DFT results

DFT-r2SCAN gives Ba4 Ge1 Si1 (No. 166) an EFG V_zz (Ge) of 0.111 ×10²¹ V/m², a η of the EFG at Ge of 0.00, a magnitude of the Ge quadrupole coupling constant of 0.525 MHz, a highest pure quadrupole resonance frequency of germanium of 0.088 MHz, an EFG V_zz (Si) of -0.038 ×10²¹ V/m² and a η of the EFG at Si of 0.00.

DFT-r2SCAN gives Cu1 Sc2 Zn1 (No. 123) an unscreened Drude plasma energy of 4.67 eV, a minimum Drude plasma frequency over polarization directions of 4.22 eV, a lowest-energy plasmon of 13.16 eV, a plasmonic figure of merit −ε′/ε″ at 633 nm of 0.02, a solar-weighted absorptance of an optically thick sample of 46 % and a VLT (10 nm film) of 39 %.

DFT-r2SCAN gives Al1 Mn1 Ta1 (No. 74) a slope of ln(magnetic moment) vs. ln(volume) of 1.52 and a B of 149 GPa.

DFT-r2SCAN predicts that Mg2 Ni3 Sb3 Ta1 (No. 9) has a number of 5p electrons per antimony atom in filled states of 4.1 and a Sb 5p-band center vs. VBM (occupied states) of -3.91 eV.